Simulation summary

crystal; space group; case; functional; remark; result
β-Si3N4(0001) with 6.0 NH2 and 6.0 NH per nm²; -; band of the Si-N stretch of NH2 bonded to Si (3 modes per cell) at the reacting site before the step N-H* + RuCp2 → N-Ru(C5H5)* + CpH, 1.5 nm² cell; r2SCAN+rVV10; -; "average length of the stretching bonds 1.728 angstrom; longitudinal Cartesian force constant between the bonded atoms 20.2 eV/Å²"
gaseous OsOCl; -; name: chlorooxoosmium; binary-encounter-Bethe (BEB) theory on G0W0 levels//ωB97X-D3(BJ); not checked against measurements; "electron-impact ionization rate constant (Maxwellian EEDF, Te = 2 eV) 4e-16 m³/s; electron-impact ionization rate constant (Maxwellian EEDF, Te = 3 eV) 2.9e-15 m³/s; electron-impact ionization rate constant (Maxwellian EEDF, Te = 5 eV) 1.7e-14 m³/s; electron-impact ionization rate constant (Maxwellian EEDF, Te = 10 eV) 8e-14 m³/s"
m-hafnium oxide; -; lutetium-titanium pair (Lu_Hf–Ti_Hf), charge +1, spin 1, about C1 symmetry, nucleus: Ti with 7 O at 1.82 to 2.22 Å, part of the defect, 2.08 Å from the atom with the most spin; DFT-HSE06; not checked against measurements; "⁴⁷Ti quadrupolar coupling constant 24.9 MHz; ηQ 0.66"
a free-standing (101) film of 8 cation layers cut from polar orthorhombic (Pca21) Hf0.5Zr0.5O2; -; polar axis c, Hf and Zr in alternate planes, with 1 HCl taken up on each face per 37 Å² cell; r2SCAN+rVV10; "not checked against measurements; it may have no barrier to the lower form; only metastable"; "average cation Bader charge in cation layer 1 (counted from the positive polar surface) 2.62 e; average cation Bader charge in cation layer 2 (counted from the positive polar surface) 2.66 e; average cation Bader charge in cation layer 3 (counted from the positive polar surface) 2.67 e; average cation Bader charge in cation layer 4 (counted from the positive polar surface) 2.67 e; average cation Bader charge in cation layer 5 (counted from the positive polar surface) 2.67 e; average cation Bader charge in cation layer 6 (counted from the positive polar surface) 2.68 e"
antipolar orthorhombic (Pbca) HfO2 with Al on 12.5% of the cation sites and compensating vacancies on 3.12% of the O sites; -; clamped to the polar phase's (111) plane at -2% biaxial strain, in its own lowest orientation, one quasi-random Hf28Al4O62 cell; DFT-r2SCAN; not checked against measurements; computed band gap (counting any defect levels) 4.52 eV
cubic ordered ZnSe0.25S0.75; P-43m; boron in an interstitial position (B_i), alloy with ordered site occupancies; r2SCAN with HSE06 band edges; "a lower state may be missing; an unsure finite-size correction; the host's gap may be too narrow"; "E(3+/+) - E_VBM 1.06 eV; E_CBM - E(3+/+) 1.97 eV"
gaseous MoSCl; -; name: chlorosulfidomolybdenum; binary-encounter-Bethe (BEB) theory on G0W0 levels//ωB97X-D3(BJ); not checked against measurements; "total electron-impact ionization cross section at 70 eV 12.9 Å²; total electron-impact ionization cross section at 100 eV 12.2 Å²; total electron-impact ionization cross section at 200 eV 9.36 Å²; total electron-impact ionization cross section at 500 eV 5.35 Å²; total electron-impact ionization cross section at 1000 eV 3.21 Å²"
clean AlAs(001)-c(4×4)β; -; reaction P2(g) → P2* (adsorption of a growth species), 1.28 nm² cell; HSE06-D3(BJ)//r2SCAN+rVV10; "a bond of the slab itself opens; its k-points omit Γ, so the gap may be too wide"; "computed gap of the thin slab with its surface states before adsorption 1.64 eV; energy of the highest occupied slab level before adsorption, vacuum-referenced -5.55 eV; LUMO of the slab before adsorption vs. vacuum -3.92 eV; computed slab energy gap incl. surface states, molecule adsorbed 1.58 eV; highest occupied level of the slab with the molecule adsorbed, relative to vacuum -5.58 eV; E_LUMO − E_vac of the slab with the molecule adsorbed -4.00 eV"
InGaZnO4 (amorphous, low density, 4.75 g/cm³); -; "Zn atom (bonded to 4 O; 3.73 Å from the defect) at interstitial H (charge +1; as a hydroxyl; nearest metals Ga at 2.4 Å, Zn at 2.6 Å, In at 2.7 Å, Ga at 3.2 Å and Zn at 3.3 Å)"; HSE06 on r2SCAN geometries; "such values missed their lab check; a learned potential made the glass; includes a lasting rearrangement of the glass"; QCC C_Q for Zn-67 -14.4 MHz
ZnSe (zinc selenide); -; aluminum at the zinc position (Al_Zn), defect charge of +1; DFT-r2SCAN; -; on-site IFC of Al (isotropic) 10.4 eV/Å²
amorphous gallium zinc oxide with an atomic Ga:Zn ratio of 1:5; -; "Ga atom (with a share of the trapped electrons; neighbours O at 1.87, 1.91 and 1.96 Å; nearest metal Zn at 2.48 Å; 4.16 Å from the defect) at interstitial H (charge -1; as a hydroxyl; nearest metals Zn at 2.4 Å, Zn at 2.5 Å, Zn at 2.5 Å, Zn at 2.6 Å and Ga at 2.8 Å)"; r2SCAN ΔSCF; "not checked against measurements; a learned potential made the glass; metals trap two of the electrons, and in HSE06 such forms are almost never as stable as charge +1; includes a lasting rearrangement of the glass; without the cell's charged background, about 0.2 eV higher per unit of positive charge"; Ga 2p core-level shift (CLS) from the mean Ga binding energy in the pristine film -0.30 eV
gaseous ZnH(OSiMe3); -; name: hydrido(trimethylsiloxo)zinc; binary-encounter-Bethe (BEB) theory on G0W0 levels//ωB97X-D3(BJ); not checked against measurements; E(σ_max) for electron-impact ionization 77 eV
orthorhombic IrSi (iridium monosilicide); Pnma; one I atom captured by the Ir monovacancy, I adjacent to 6 Si and 4 Ir; DFT-r2SCAN; rough, from a coarse k-mesh; trace of the relaxation volume tensor 16.8 Å^3
GaP (gallium phosphide); -; palladium at the gallium position (Pd_Ga), net charge 0, spin state S = 3/2, defect symmetry ~Td; r2SCAN on HSE06 geometries; the ground state is unsure; "spin population summed over all Ga atoms 0.31 electrons; spin population summed over all P atoms 1.82 electrons; spin population summed over all Pd atoms 0.87 electrons"
CdS:I (wurtzite, P6₃mc) with I replacing 2.78% of the S atoms (5.5×10²⁰ cm⁻³); -; without spin-orbit coupling, r2SCAN+rVV10 cell size and shape kept as before doping, periodically spaced neutral dopants; DFT-r2SCAN; not checked against measurements; "VBM energy of the doped crystal relative to the pristine VBM, after alignment at the host cores -0.018 eV; VBM spectral weight 96 %; I-projected weight of the valence-band edge 0.8 %; ΔEC on doping (host-core aligned) -0.020 eV; CBM spectral weight 99 %; I contribution to the conduction band minimum 0.8 %"
Ag-doped antipolar orthorhombic Pbca Hf0.5Zr0.5O2 with 6.25% Ag on the cation sites and 4.69% charge-compensating O vacancies on the O sites; -; fully relaxed, single Hf15Zr15Ag2O61 SQS; DFT-r2SCAN; not checked against measurements; total energy relative to the ferroelectric orthorhombic phase (Pca21) -9.7 meV per formula unit
bare TiN (100) substrate; -; "surface Ti atom (bonded to 5 N, and to F of the adsorbate; 0.1 Å below the adsorbate-free surface's top heavy atom) beside intact adsorbed CF3, coverage = 0.86/nm2"; RPBE ΔSCF on r2SCAN+rVV10 geometries; "its lab check passed, but had no case like this; its calibration, in a metal, may not carry over"; BE(Ti 2p3/2) relative to the Fermi edge with single-line experimental calibration 454.97 eV
cubic Al2Sc; Fd-3m; isolated [110] wire in vacuum, 0.46 nm in diameter,, 5-atom Al3Sc2 repeat unit; PBEsol on rescaled r2SCAN geometries; -; density of states at the Fermi level 1.52 states/(eV atom)
quartz-type germanium dioxide; -; hafnium-hafnium pair (Hf_Ge–Hf_Ge), charge +1, spin 1/2, about C1 symmetry, nucleus: O with 1 Ge at 1.74 Å and 1 Hf at 1.94 Å, 2.54 Å from the atom with the most spin; DFT-HSE06; a lower, rearranged state exists; "isotropic part of the ¹⁷O hyperfine tensor -21.5 MHz; anisotropic part b of the ¹⁷O hyperfine interaction (A∥ = a_iso + 2b) -16.9 MHz; ¹⁷O quadrupolar coupling constant CQ -4.61 MHz; ηQ 0.23; net spin within the atom's Voronoi cell 0.096 electrons; integrated s spin density inside the atomic PAW sphere 0.003 electrons"
reaction Cu(Cp)* → Cu* + (Cp)* on Al/Cu-terminated η2-CuAl(001) (axes b < c < a); -; -; rev-vdW-DF2; -; "breaking Cu-C bond distance at the TS 2.72 angstrom; imaginary frequency of the transition state (magnitude, rigid slab) 53 1/cm; total net Bader charge of the adsorbed species in the TS geometry -1.33 e; change in forward activation energy on including zero-point energy -0.04 eV"
wurtzite ZnO; P63mc; Ag on Zn's site next to F on O's site, in its lowest form at each charge; DFT-r2SCAN; not checked against measurements; "lowest principal elastic dipole moment at charge +1 and EF = Ev (positive sign: defect expands the lattice) 7.3 eV; second-largest principal value of the elastic dipole tensor Pij at q = +1 with the Fermi level at the valence band edge (positive sign for expansion) 10.7 eV; maximum eigenvalue of the elastic dipole tensor Pij for q = +1 and EF = E_VBM (positive = expansive) 13.9 eV"
Si3Ge (P-4m2) with a substitutional C concentration of 3.8×10²⁰/cm³ (1.04% of Si lattice sites); -; ordered alloy, periodic charge-neutral dopants, site bordering 4 Si, lattice of the undoped alloy from r2SCAN, site point group -42m, no spin-orbit coupling; DFT-r2SCAN; "the same calculation in HSE06 missed its lab check; another form is close in energy, and other methods may prefer it"; computed shift in bandgap energy from the undoped to the doped crystal (host-like band edges) -0.019 eV
β-PbF2(111); -; ligand transfer F* + SiCl2(CH3)2 → Cl* + SiFCl(CH3)2, which hands Cl to a top Pb atom (originally bonded to 7 F), 1.35 nm² cell; RPBE//r2SCAN+rVV10; "r2SCAN+rVV10 missed its lab check on barriers; a barrierless path may exist; a lower path may exist"; "reaction barrier with respect to the path's starting point 0.52 eV; TS energy relative to separated reactants 1.00 eV"
dimerized Si0.5Ge0.5(100) (2×1) with one H adsorbed on every dimer atom; -; one impact of a neutral 25 eV Ar atom, polar angle 0°, aim 0.1 Å from highest Si, trajectory clearing H at 1.4 Å above the top by 0.50 Å and Si at the top by 0.10 Å, T_slab = 0 K, depth origin at the host's highest atom, positive downward; r2SCAN molecular dynamics; one trajectory, not a mean; "Ek(slab) after 1.2 fs 0.00 eV; Ek(slab) after 7.1 fs 0.00 eV; Ek(slab) after 13.1 fs 0.09 eV; Ek(slab) after 18.9 fs 1.37 eV; Ek(slab) after 25.5 fs 2.41 eV; Ek(slab) after 32.5 fs 5.85 eV"
dissociation of adsorbed N2O into adsorbed N2 and O on Mo(110) with 1.7 preadsorbed ethylbenzene molecules per nm²; -; 1.75 nm² cell, PhEt: ethylbenzene; rev-vdW-DF2; "not checked against measurements; it may split as it lands; the search may have missed a lower arrangement of the layer"; reaction energy with each species adsorbed separately -3.22 eV
amorphous indium zinc oxide with an atomic In:Zn ratio of 2:1; -; "O atom (bonded to 3 In; 2.70 Å from the defect) at an O vacancy (charge +2; the missing O was bonded to 3 In; nearest metals In at 2.4 Å, In at 2.5 Å, Zn at 2.8 Å, In at 3.2 Å and In at 3.4 Å)"; LAK on r2SCAN geometries; "such values missed their lab check; a learned potential made the glass"; NQCC C_Q for ¹⁷O 5.04 MHz
oxygen vacancy (V_O) in amorphous indium tungsten oxide with In:W = 5:1; -; mean of the values at the individual sites; r2SCAN + transition-state theory; "a learned potential made the glass; not checked against measurements"; "log10 k_hop(100 °C) in s⁻¹, minimum-Em vacancy jump, vacancy charge +2 4.3; log10 k_hop(250 °C) in s⁻¹, minimum-Em vacancy jump, vacancy charge +2 6.7; log10 k_hop(400 °C) in s⁻¹, minimum-Em vacancy jump, vacancy charge +2 8.0"
α-cristobalite SiO2(101) surface with 4.9 single silanol groups per nm²; -; "band of the rock of CH3 bonded to N (the 3rd highest in wavenumber of 4 such; 2 modes per cell) at the reacting site after the step Hf-O-H* + SiH(NMe2)3 → Hf-O-SiH(NMe2)2* + HNMe2 (earlier: HfCl4 binds at O-H and loses Cl as HCl, then H2O replaces the grafted group's Cl with OH, releasing HCl (three times)), 1.6 nm² supercell"; r2SCAN+rVV10; "such values missed their lab check in r2SCAN+rVV10; the product may have lower forms"; "ν̃_harm of the band's lowest-wavenumber component 1166 1/cm; maximum harmonic wavenumber among the band's modes 1176 1/cm"
bilayer of MoSiGeN4 (N-Ge-N-Mo-N-Si-N from the bottom) on MoSi2N4 in AbBcBbA BaAcAaB stacking; -; registry given bottom first, anions in caps, strained to a shared lattice constant a; HSE06-D3(BJ) on r2SCAN+rVV10 geometries; not checked against measurements; potential step (top vacuum minus bottom vacuum) 656.3 mV
the reaction Al(C2H5)3Cl* + ZrCpCl2* → Zr(C2H5)CpCl2* + Al(C2H5)2Cl* on Al-terminated D023-ZrAl3(110); -; -; harmonic transition-state theory on rev-vdW-DF2; "this method missed its lab check on barriers; further bonds break past the saddle"; "log10 of the forward rate constant in s⁻¹ at 200 °C, per site at unit coverages -3.0; log10 of the forward rate constant in s⁻¹ at 300 °C, per site at unit coverages -0.5; log10 of the forward rate constant in s⁻¹ at 400 °C, per site at unit coverages 1.3"
γ-InSe (R3m) with Si on 2% of the In sites (3.4×10²⁰ cm⁻³); -; bulk layered crystal, periodic array of neutral dopants, site beside 3 Se and 1 In (in its layer's lower half, along z), at the undoped r2SCAN+rVV10 lattice, site symmetry 3m, no spin-orbit coupling; LAK on r2SCAN+rVV10 geometries; "the same calculation in HSE06 missed its lab check; another form is close in energy, and other methods may prefer it; the sampled k-points may miss some valleys"; "increase in the absorption threshold energy on adding the same number of electrons to the undoped host in jellium 0.695 eV; optical mass of the pristine host at the same free-electron density with compensating jellium 0.321 m0; unscreened ħω_p (undoped host, same electron count, jellium background) 1.21 eV"
4H-SiC; P63mc; F on C's site next to vanadium (V, which isn't a vacancy) on Si's site, 4H polytype, charge +1, spin 3/2, on the hexagonal site of C and the quasi-cubic site of Si, about C1 symmetry, nucleus: Si with 3 C at 1.85 to 1.87 Å, 3.16 Å from the atom with the most spin; r2SCAN on HSE06 geometries; "this charge is never the stable one; a state with opposed spins is lower; the ground state is unsure; the isotropic part lacks core polarization"; "²⁹Si a_iso -103 MHz; ²⁹Si dipolar hyperfine coupling T (A∥ = a_iso + 2T) -19.3 MHz"